Formula & Space group & System & Theory & Remark & Overall reaction energy per atom removed [eV] \\
\hline
α-PdCl$_2$(110) surface & - & reaction Pd* + 2 Cl* + N2H4(g) → Pd vacancy + PdCl2(N2H4)(g) at a top Pd atom (originally bonded to 4 Cl), 1.55 nm² cell & HSE06-D3(BJ)//r2SCAN+rVV10 & not checked against measurements & 3.58 \\
(111) facet of CaF$_2$ & - & reaction Ca* + 2 F* + H(Me2amd)(g) → Ca vacancy + CaF(Me2amd)(g) + HF(g) (Me2amd = N,N'-dimethylacetamidinate) at a top Ca atom (originally bonded to 7 F), 1.52 nm² cell & rev-vdW-DF2//r2SCAN+rVV10 & r2SCAN+rVV10 missed its lab check on which materials etch & 6.21 \\
fluorinated monoclinic ZrO$_2$($\bar{1}$11) surface at a F coverage of 18.0 nm⁻² & - & reaction Zr* + 4 F* + Hhfac(g) → Zr vacancy + ZrF3(hfac)(g) + HF(g) at a top Zr atom (originally bonded to 6 F; already out on the surface, 6.4 Å from its lattice site), in a rebuilt form of the surface, 1.33 nm² cell & RPBE//r2SCAN+rVV10 & r2SCAN+rVV10 missed its lab check on which materials etch; the surface has many rebuilt forms, and lower ones may exist; the surface is metastable, as it has a lower form & 1.14 \\
non-crystalline HfOF$_2$ & - & reaction Hf* + 4 F* + 4 HBr(g) → Hf vacancy + HfBr4(g) + 4 HF(g) at a top Hf atom (originally bonded to 6 F), 1.39 nm² cell & HSE06-D3(BJ)//r2SCAN+rVV10 & r2SCAN+rVV10 missed its lab check on which materials etch; one site of one small amorphous model & 2.95 \\
(10$\bar{1}$4) facet of MnCl$_2$ & - & reaction Mn* + 2 Cl* + 2 CF3COOH(g) → Mn vacancy + Mn(CF3COO)2(g) + 2 HCl(g) at a top Mn atom (originally bonded to 5 Cl), 1.58 nm² cell & rev-vdW-DF2//r2SCAN+rVV10 & r2SCAN+rVV10 missed its lab check on which materials etch & 2.70 \\
α-AlF$_3$ (01$\bar{1}$2) surface with one additional AlF$_3$ unit on it & - & reaction Al* + 3 F* + 3 iPrOH(g) → Al(OiPr)3(g) + 3 HF(g) at the added Al atom (originally bonded to 5 F), 1.92 nm² cell & r2SCAN+rVV10 & this method missed its lab check on which materials etch & 5.00 \\
bulk ZrF4 & C2/c & etch reaction ZrF4(s) + 2 N2H4(g) → ZrF4(N2H4)2(g) & r2SCAN+rVV10 & - & 0.35 \\
(001) facet of SnF$_4$ & - & reaction Sn* + 4 F* + 3 HBr(g) → Sn vacancy + SnFBr3(g) + 3 HF(g) at a top Sn atom (originally bonded to 6 F), 1.65 nm² cell & HSE06-D3(BJ)//r2SCAN+rVV10 & r2SCAN+rVV10 missed its lab check on which materials etch & 2.04 \\